Simulation summary

## CoPt₂Pd (space group P4/mmm, #123)
r2SCAN meta-GGA results
calculated band gap: 0.0 eV

## GaB₃N₃P (space group R3m, #160)
evGW@r²SCAN results
calculated band gap: 1.2 eV

## Cs3TlF4 (space group R3m), +2% biaxial strain in the (0001) plane
HSE06 hybrid DFT results
calculated band gap: 5.2 eV

## ordered AlP₀.₈Sb₀.₂ (space group R3m, #160), (0001) in-plane biaxial strain of +1%
WC results
remark: doubtful: the gap is so narrow that the bands may be crossed or inverted
calculated band gap: 0.1 eV